Calculated properties

At the r2SCAN level, an O atom (bonded to 1 In, 1 Ga and 2 Zn; 3.50 Å from the defect) at an O vacancy (charge +2; the missing O was bonded to 2 In, 1 Ga and 1 Zn; nearest metals Ga at 2.1 Å, In at 2.4 Å, Zn at 2.6 Å, In at 2.8 Å and Zn at 3.2 Å) in amorphous InGaZnO4 (a-InGaZnO4) (remark: not checked against measurements; a learned potential made the glass; includes a lasting rearrangement of the glass; without the cell's charged background, about 0.2 eV higher per unit of positive charge; with the core hole its sign may differ) shows an initial-state O 1s binding-energy shift (relative to its element's mean in the defect-free film) of 0.08 eV and an initial-state O 1s binding-energy shift (relative to the same atom without the defect) of 0.16 eV.